Formula, Case, Functional, Remark, ΔETS relative to the clean surface (gas-phase reference for both) [eV]
surface reaction Ir(acac)(CO)2* → Ir(CH3C(O)CC(CH3)O)(CO)2* + H* on the Ir(111) surface carrying 11.2 preadsorbed Al per square nanometre, "1.61 nm² cell, acac: acetylacetonate", rev-vdW-DF2, "this method missed its lab check on clean surfaces' barriers; the barrier may be far too high, as the path may not begin at the reactant's lowest pose; the surface itself rearranges; the search may have missed a lower arrangement of the layer; the barrier may be too low, as DFT didn't follow the whole path; it binds differently on the clean surface", -0.67
decomposition of SiCl4* to SiCl3* + Cl* over silicon-terminated tetragonal WSi2(112) with preadsorbed bromine (6.4 atoms/nm²), A = 1.24 nm², optB88-vdW//rev-vdW-DF2, "the same calculation in rev-vdW-DF2 missed its lab check on clean surfaces' barriers; the layer has a lower arrangement that the search missed; the surface itself rearranges; counts from the reactant's rearranged layer; the top may be too high, as its layer is in a higher form than the reactant's; the clean surface's value is doubtful; it binds differently on the clean surface", 1.52
reaction Ru(Me-amd)2(CO)2* → Ru(Me-amd)(CO)2* + Me-amd* on Ru(10-15) precovered with 23.6 B per nm², "1.69 nm² cell, Me-amd: N,N'-dimethylacetamidinate", optB88-vdW//rev-vdW-DF2, "the same calculation in rev-vdW-DF2 missed its lab check on clean surfaces' barriers; the search may have missed a lower arrangement of the layer; the barrier may be too low, as DFT didn't follow the whole path; it binds differently on the clean surface; the clean surface's cell may differ in width", 3.15
reaction Ti(C6H6)2* → Ti(cyclo[CCHCHCHCHCH])(C6H6)* + H* on Si-terminated C54-TiSi2(111) precovered with 7.7 CH3 per nm², A = 1.82 nm², optB88-vdW//rev-vdW-DF2, "the same calculation in rev-vdW-DF2 missed its lab check on clean surfaces' barriers; the surface itself rearranges; the layer rearranges into a higher form than its reference, and a lower one may exist; the barrier may be too low, as DFT didn't follow the whole path; it binds differently on the clean surface", 2.14
the reaction Ir(CH2CHCH)* → Ir* + CH2CHCH* on Si-terminated IrSi(011) (axes b < a < c) precovered with 15.3 Si per nm², 1.57 nm² cell, RPBE//rev-vdW-DF2, "the surface itself rearranges; the layer is metastable; the barrier may be too low, as DFT didn't follow the whole path", -2.29
CH3OH* → CH3O* + H* on Cp-precovered Mo(321) (2.4 Cp/nm²), A = 1.67 nm², r2SCAN+rVV10//rev-vdW-DF2, the same calculation in rev-vdW-DF2 missed its lab check on clean surfaces' barriers; the layer has a lower arrangement that the search missed; the clean surface's cell may differ in width, 0.35
the reaction Ni(CO)4* → Ni(CO)3* + CO* on Ni/Si-terminated NiSi(111) precovered with 3.5 CH3 per nm², 1.16 nm² cell, rev-vdW-DF2, "this method missed its lab check on clean surfaces' barriers; the layer rearranges into a higher form than its reference, and a lower one may exist; it binds differently on the clean surface; the clean surface's value is doubtful", 0.98
Langmuir–Hinshelwood step RhCl(CO)2* + Al* → Rh(CO)2* + AlCl* on the (211) surface of Rh precovered with 5.6 Al per nm², A = 1.07 nm², optB88-vdW//rev-vdW-DF2, the same calculation in rev-vdW-DF2 missed its lab check on clean surfaces' barriers, 0.81